Simulation summary

Q: What does r2SCAN meta-GGA give for monoclinic sodium aluminate (space group Cm, monoclinic)?
A: The electronic permittivity by r2SCAN is 2.51.

Q: What does r2SCAN meta-GGA give for tetragonal BaSrCaH4Cl2 (space group I4mm, tetragonal)?
A: The electronic permittivity by r2SCAN is 3.48.

Q: What does r2SCAN meta-GGA give for rhombohedral Ba6Cd2As2S5 (space group R-3m, rhombohedral)?
A: The electronic permittivity by r2SCAN is 6.06.

Task: estimate the r2SCAN meta-GGA result for rhombohedral Y3SbS6 (space group R-3, rhombohedral).
Answer: electronic permittivity by r2SCAN 7.01

Task: estimate the r2SCAN meta-GGA result for triclinic Ba7Sr6Hg(O2)14 (space group P-1, triclinic).
Answer: electronic permittivity by r2SCAN 3.44

Task: estimate the r2SCAN meta-GGA result for hexagonal NaGeN (space group P6_3mc, hexagonal).
Answer: electronic permittivity by r2SCAN 6.33

Q: What does r2SCAN meta-GGA give for monoclinic HgPdO2 (space group P2_1/c, monoclinic)?
A: The electronic permittivity by r2SCAN is 8.47.

Q: What does r2SCAN meta-GGA give for orthorhombic aluminum oxyfluoride (space group Pnma, orthorhombic)?
A: The electronic permittivity by r2SCAN is 2.40.

Task: estimate the r2SCAN meta-GGA result for hexagonal ErTa7O19 (space group P-6c2, hexagonal).
Answer: electronic permittivity by r2SCAN 5.05

Task: estimate the r2SCAN meta-GGA result for alpha-bismuth stannate (space group Cc, monoclinic).
Answer: electronic permittivity by r2SCAN 4.96

Q: What does r2SCAN meta-GGA give for rhombohedral SrSnSe2 (space group R-3m, rhombohedral)?
A: The electronic permittivity by r2SCAN is 8.29.

Task: estimate the r2SCAN meta-GGA result for orthorhombic Tl2WO6 (space group Aea2, orthorhombic).
Answer: electronic permittivity by r2SCAN 6.32

Q: What does r2SCAN meta-GGA give for hexagonal NaCuSe (space group P6_3/mmc, hexagonal)?
A: The electronic permittivity by r2SCAN is 7.81.

Task: estimate the r2SCAN meta-GGA result for Ba4Al6O12(O2) (space group R3m).
Answer: electronic permittivity by r2SCAN 2.67

Task: estimate the r2SCAN meta-GGA result for monoclinic CsLiO (space group P2_1/c, monoclinic).
Answer: electronic permittivity by r2SCAN 3.56

Q: What does r2SCAN meta-GGA give for monoclinic SrCa2Al2N4 (space group Cc, monoclinic)?
A: The electronic permittivity by r2SCAN is 5.10.

Q: What does r2SCAN meta-GGA give for triclinic Cu3ZnGa2Si5AsP12 (space group P1, triclinic)?
A: The electronic permittivity by r2SCAN is 12.47.

Task: estimate the r2SCAN meta-GGA result for orthorhombic Ca2PN3 (space group Cmce, orthorhombic).
Answer: electronic permittivity by r2SCAN 4.77

Experimentally, Dy2O3 (phase not stated) has an electronic permittivity of 3.42 (optical-region permittivity, evaporated thin film, amorphous or polycrystalline).
Task: estimate the r2SCAN meta-GGA result for orthorhombic dysprosium oxide (space group Pnma, orthorhombic).
Answer: electronic permittivity by r2SCAN 4.46

Q: What does r2SCAN meta-GGA give for rhombohedral Al4Si4C7 (space group R-3m, rhombohedral)?
A: The electronic permittivity by r2SCAN is 6.96.

Task: estimate the r2SCAN meta-GGA result for rhombohedral scandium(III) telluride (space group R-3m, rhombohedral).
Answer: electronic permittivity by r2SCAN 10.62

Q: What does r2SCAN meta-GGA give for Al3NbO4(PO4)2 (space group C2)?
A: The electronic permittivity by r2SCAN is 2.49.

Q: What does r2SCAN meta-GGA give for orthorhombic Zn2InAsSe2 (space group Imm2, orthorhombic)?
A: The electronic permittivity by r2SCAN is 8.04.

Task: estimate the r2SCAN meta-GGA result for rhombohedral MgZrS3 (space group R-3, rhombohedral).
Answer: electronic permittivity by r2SCAN 7.21